- amorphous-phase Ga2O3, Ga atom (bonded to 5 O; 3.51 Å from the defect) at interstitial H (charge +1; as a hydroxyl; nearest metals Ga at 2.4 Å, Ga at 2.5 Å, Ga at 2.7 Å, Ga at 3.0 Å and Ga at 3.5 Å): r²SCAN (remark: not checked against measurements; a learned potential made the glass; includes a lasting rearrangement of the glass; without the cell's charged background, about 0.2 eV higher per unit of positive charge; with the core hole its sign may differ) initial-state Ga 1s binding-energy shift (relative to its element's mean in the defect-free film) -0.06 eV, initial-state Ga 1s binding-energy shift (relative to the same atom without the defect) -0.03 eV